Calculated properties

crystal & symmetry & system & method & remark & result \\
\hline
Sr2NiMoO6 & I4/m & (100) surface & band alignment (HSE06, as a correction to r2SCAN+U+rVV10) & about 0.7 eV less on a face of like energy & Ev(GaAs) − Ev (HSE06, lowest-energy facet) 1.64 eV \\
Sr2CaTi3O9 & P4/mmm & (110) surface & band alignment (HSE06, as a correction to r2SCAN+rVV10) & about 1.5 eV less on a face of like energy; the crystal distorts in a learned potential & Ev(GaAs) − Ev (HSE06, lowest-energy facet) 1.90 eV \\
MgMo2O4 & Fd-3m & (1 1 1) slab & band alignment (HSE06, as a correction to r2SCAN+U+rVV10) & about 1.5 eV more on a face of like energy & Ev(GaAs) − Ev (HSE06, lowest-energy facet) -1.74 eV; minimum band offset relative to GaAs (HSE06) -1.74 eV \\
GaAlTeO6 & P42nm & (101) surface, against: GaAs & band alignment (HSE06, as a correction to r2SCAN+rVV10) & about 0.9 eV more on a face of like energy & Ev(GaAs) − Ev (HSE06, lowest-energy facet) 3.01 eV \\